{"compound": "CoTe₂", "space_group": "P6₃/mmc", "method": "MACE-MPA-0 (machine-learned potential)", "remark": "doubtful: it includes the strain energy of another functional's geometry", "energy relative to the Pnnm structure [meV/atom]": 145.8}
{"compound": "InS", "space_group": "P6₃mc", "method": "PBEsol+D3(BJ)", "remark": "doubtful: it includes the strain energy of another functional's geometry", "energy relative to the Pnnm structure [meV/atom]": 276.8}
{"compound": "monoclinic CoSb₂", "method": "MACE-MPA-0 (machine-learned potential)", "energy relative to the Pnnm structure [meV/atom]": -8.44}
{"compound": "MnZnTe2", "space_group": "R3m", "method": "DFT (PBEsol)", "remark": "not the ground state; doubtful: it includes the strain energy of another functional's geometry", "energy relative to the Pnnm structure [meV/atom]": -78.27}
{"compound": "fluorite-type SrCl₂", "space_group": "Fm-3m", "system": "initial structure: Pbcn", "method": "DFT (PBEsol)", "energy relative to the Pnnm structure [meV/atom]": -56.70}
{"compound": "PtGe₂", "space_group": "I4/mmm", "method": "DFT (r2SCAN)", "remark": "doubtful: it includes the strain energy of another functional's geometry", "energy relative to the Pnnm structure [meV/atom]": 459.4}
{"compound": "P₂TeO₈", "space_group": "C2/m", "method": "MACE-MPA-0+D3(BJ) (machine-learned potential)", "energy relative to the Pnnm structure [meV/atom]": 30.43}
{"compound": "Al2SiO5", "space_group": "Cmcm", "method": "DFT (r2SCAN)", "energy relative to the Pnnm structure [meV/atom]": 107.7}
{"compound": "InSe", "space_group": "Pnnm", "system": "initial structure: P21/c", "method": "DFT-LDA", "energy relative to the Pnnm structure [meV/atom]": -0.32}
{"compound": "AgAs₂", "space_group": "I4/mmm", "method": "MACE-MPA-0 (machine-learned potential)", "energy relative to the Pnnm structure [meV/atom]": 120.2}
{"compound": "FeSb₂", "space_group": "Pnnm", "system": "Pnn2 prior to structural relaxation", "method": "DFT (r2SCAN)", "energy relative to the Pnnm structure [meV/atom]": 0.00}
{"compound": "CdCl₂", "space_group": "P4₂/mnm", "method": "PBEsol+D3(BJ)", "remark": "doubtful: it includes the strain energy of another functional's geometry", "energy relative to the Pnnm structure [meV/atom]": 10.83}